Computed values

1. α-Al$_{2}$O$_{3}$, O–Hf defect pair (O$_\text{i}$–Hf$_\text{Al}$), charge +2, spin 1/2, about C1 symmetry, nucleus: O with 3 Al at 1.86 to 2.01 Å and 1 Hf at 1.99 Å, 2.37 Å from the atom with the most spin: PBEsol on HSE06 geometries isotropic part of the ¹⁷O hyperfine tensor -1.91 MHz, A$_{dip}$(¹⁷O) (A∥ = A$_{iso}$ + 2A_dip) -6.01 MHz, ¹⁷O quadrupolar coupling constant C$_{Q}$ 2.29 MHz, Voronoi spin population of the atom 0.034 electrons
2. HfZrO$_{4}$ (hafnium zirconium oxide) [Pc, monoclinic], substitutional S on the O site (SO), polar orthorhombic phase, Hf and Zr in alternate (001) planes, charge +3, spin 1/2, on the O site with 2 Hf and 1 Zr at a mean 2.11 Å, about C1 symmetry, nucleus: O with 2 Hf at 2.01 to 2.14 Å and 2 Zr at 2.23 to 2.33 Å, 4.15 Å from the atom with the most spin: HSE06 (remark: this charge is never the stable one) isotropic part of the ¹⁷O hyperfine tensor -4.30 MHz, A$_{dip}$(¹⁷O) (A∥ = A$_{iso}$ + 2A_dip) -2.94 MHz, ¹⁷O quadrupolar coupling constant C$_{Q}$ -1.49 MHz, quadrupole asymmetry parameter 0.13, Voronoi spin population of the atom 0.017 electrons, local s-channel spin population (PAW-sphere projection) 0.001 electrons
3. monoclinic ZrO2 [P21/c], Ag on Zr's site, charge -2, spin 1/2, about C1 symmetry, nucleus: O with 3 Zr at 2.15 to 2.23 Å and 1 Ag at 2.21 Å, 2.21 Å from the atom with the most spin: DD-PBE0 on HSE06 geometries isotropic part of the ¹⁷O hyperfine tensor -49.5 MHz, A$_{dip}$(¹⁷O) (A∥ = A$_{iso}$ + 2A_dip) -20.7 MHz, ¹⁷O quadrupolar coupling constant C$_{Q}$ -2.01 MHz, Voronoi spin population of the atom 0.122 electrons
4. HfO$_{2}$ (hafnium oxide) [Pca2$_{1}$, orthorhombic], Ti–Sc defect pair (TiHf–ScHf), charge 0, spin 1/2, about C1 symmetry, nucleus: O with 1 Ti at 2.03 Å and 2 Hf at 2.08 to 2.16 Å, 2.56 Å from the atom with the most spin: r²SCAN on HSE06 geometries (remark: a lower, rearranged state exists; the electron may be partly the host's own; in a test radical the isotropic part was over 25% off the all-electron value) isotropic part of the ¹⁷O hyperfine tensor -14.6 MHz, A$_{dip}$(¹⁷O) (A∥ = A$_{iso}$ + 2A_dip) -15.0 MHz
5. rutile GeO$_{2}$, F–As defect pair (FO–AsGe), charge +1, spin 1/2, about Cs symmetry, nucleus: O with 1 As at 1.78 Å and 2 Ge at 1.93 to 1.95 Å, 1.78 Å from the atom with the most spin: r²SCAN on HSE06 geometries (remark: this charge is never the stable one; in a test radical the isotropic part was over 25% off the all-electron value) isotropic part of the ¹⁷O hyperfine tensor -22.9 MHz, A$_{dip}$(¹⁷O) (A∥ = A$_{iso}$ + 2A_dip) -4.88 MHz
6. beta-Ga2O3 [C2/m], Be on Ga's site next to In on Ga's site, charge +1, spin 1, on the Ga site with 4 O at a mean 1.84 Å and the Ga site with 6 O at a mean 2.00 Å, about C1 symmetry, nucleus: O with 1 Be at 1.73 Å and 2 Ga at 1.93 to 2.11 Å, 2.59 Å from the atom with the most spin: PBEsol on HSE06 geometries isotropic part of the ¹⁷O hyperfine tensor -16.5 MHz, A$_{dip}$(¹⁷O) (A∥ = A$_{iso}$ + 2A_dip) -42.3 MHz, ¹⁷O quadrupolar coupling constant C$_{Q}$ -5.33 MHz, Voronoi spin population of the atom 0.552 electrons
7. MgO [Fm-3m], B on Mg's site next to a vacancy of Mg, charge 0, spin 1/2, about Cs symmetry, nucleus: O with 5 Mg at 2.13 to 2.23 Å, with the most spin: PBEsol on HSE06 geometries (remark: HSE06, which gave the structure, may spread the hole too far) isotropic part of the ¹⁷O hyperfine tensor -19.4 MHz, A$_{dip}$(¹⁷O) (A∥ = A$_{iso}$ + 2A_dip) -63.1 MHz, ¹⁷O quadrupolar coupling constant C$_{Q}$ -7.33 MHz, Voronoi spin population of the atom 0.435 electrons
8. alpha-quartz SiO2 [P3221], F on O's site next to Hf on Si's site, charge 0, spin 1/2, about C1 symmetry, nucleus: O with 1 Si at 1.60 Å and 1 Hf at 1.91 Å, 4.58 Å from the atom with the most spin: r²SCAN on HSE06 geometries (remark: this charge is never the stable one; in a test radical the isotropic part was over 25% off the all-electron value) isotropic part of the ¹⁷O hyperfine tensor -17.7 MHz, A$_{dip}$(¹⁷O) (A∥ = A$_{iso}$ + 2A_dip) -3.43 MHz